Calculated properties

B1 strontium telluride, fluorine at the tellurium position (F_Te), in the growth that favours it most
functional: r2SCAN+rVV10 with HSE06 band edges
remark: further charges may be stable
formation energy with the Fermi level at midgap: 0.43 eV

Au2(Se2O5)(SeO3)2 (space group C2/c), Cl on O's site, site 8f at 0.13 0.05 0.75, in equilibrium with the phases into which the crystal would decompose
functional: r2SCAN with HSE06 band edges
remark: further charges may be stable
formation energy with the Fermi level at midgap: 1.34 eV

olivine-type Mg2SiS4, sulfur vacancy (V_S), site 8d at 0.17 0.52 0.25, in the growth that favours it most
functional: r2SCAN with HSE06 band edges
remark: further charges may be stable
formation energy with the Fermi level at midgap: 2.06 eV

Ag2In2TeSe3 (space group C2), indium-on-silver antisite (In_Ag), in the growth that favours it most
functional: r2SCAN+rVV10 with HSE06 band edges
remark: further charges may be stable
formation energy with the Fermi level at midgap: 0.39 eV